Computed values

- Ba2Lu4O9Sr (R32, #155): mBEEF theoretical energy gap 3.98 eV
- Bi2Hf3VZr3 (P-62m, #189): HSE06 theoretical energy gap 0.00 eV
- IrSiTi (Pnma, #62), -0.5% uniaxial strain along [001]: r2SCAN theoretical energy gap 0.00 eV
- AlLa2Si (Amm2, #38), -4.5% biaxial strain in the (010) plane: TPSS theoretical energy gap 0.00 eV
- Fe6Mn (C2/m, #12), +1% uniaxial strain along [010]: HSE06 (remark: not the ground state; doubtful: it relaxed to a cell whose proportions differ from the given one's by over 8%) theoretical energy gap 0.00 eV
- GePt2Si2 (P63/mmc, #194): PBEsol theoretical energy gap 0.00 eV
- MnNb2Zr (P4/mmm, #123): HSE06 theoretical energy gap 0.00 eV
- As2Hg4Sr (R-3m, #166): LAK theoretical energy gap 0.00 eV
- MnO4Pt (C2/m, #12): vdW-DF2 theoretical energy gap 0.52 eV
- Sr3GeO (Pnma), +1.2% uniaxial strain along [010]: HSE06 (remark: doubtful: the k-mesh, or the interpolation on it, may be too coarse) theoretical energy gap 0.81 eV
- CsS2Sc (P63/mmc, #194), on the lattice of CsTmS2: HSE12s theoretical energy gap 2.82 eV
- ordered ZnTe0.25S0.25Se0.5 (Cm, #8), -2.4% uniaxial strain along [010]: HSE06@PBE theoretical energy gap 1.62 eV
- AlCr6P (Pm-3, #200): HSEsol theoretical energy gap 0.00 eV
- Ga2GeO5 (Pnnm, #58): optPBE-vdW theoretical energy gap 2.57 eV
- tetragonal trizinc diphosphide, -1% biaxial strain in the (001) plane: GW (G0W0@r²SCAN) theoretical energy gap 0.97 eV; vs expt.: unstrained Zn3P2 (P42/nmc): band gap 1.5 eV (300 K, direct)
- NbTaZr (P3m1, #156), -3.6% biaxial strain in the (0001) plane, other dimensions held: WC theoretical energy gap 0.00 eV
- ordered In0.75Al0.25Sb (P2/m, #10), +2.4% shear strain between [100] and [010]: OFR2 theoretical energy gap 0.00 eV
- ordered SbGaSe1.5Te1.5 (P2/m, #10): LDA theoretical energy gap 0.00 eV
- Al4CdSb4Te (R3m, #160): HSE06 theoretical energy gap 1.86 eV
- OSeZn2 (P-4m2, #115): MVS theoretical energy gap 1.36 eV
- ordered Sr0.5Ca0.5F2 (P4/mmm, #123): HSE06 theoretical energy gap 9.00 eV
- C2N2S4 (P21/c, #14): HISS theoretical energy gap 4.51 eV
- cristobalite-type germanium(IV) oxide (P41212, #92): evGW@r²SCAN theoretical energy gap 7.67 eV; vs expt.: GeO2 (rutile, P42/mnm): band gap 4.68 eV
- carbon dioxide (Pbcn, #60): B1WC theoretical energy gap 8.31 eV
- Ca3FeMn2O9 (P3m1, #156): PBEsol theoretical energy gap 0.00 eV
- ordered In3P0.5Sb1.5Bi (Cm, #8), +1% uniaxial strain along [001]: MS1 theoretical energy gap 0.00 eV
- ordered NbReS3.5Te0.5 (Pm, #6): r²SCAN+rVV10 theoretical energy gap 0.57 eV
- C6HCl2N3O6 (C2), at 1.5 GPa: HSE06+D3 theoretical energy gap 3.72 eV
- Ni7Pd2 (P-62m, #189): BLYP theoretical energy gap 0.00 eV
- Ag2Co2In3Sb3 (P3m1, #156): HSEsol theoretical energy gap 0.00 eV
- dizinc titanate (I4/mmm, #139): HSE06 theoretical energy gap 2.09 eV; vs expt.: Zn2TiO4 (cubic inverse spinel, Fd-3m): optical gap 3.56 eV (direct Tauc plot, phase assigned within multiphase powder, diffuse reflectance Tauc plot)
- MgO6RhZn2 (R3, #146), at 5 GPa: WC theoretical energy gap 0.00 eV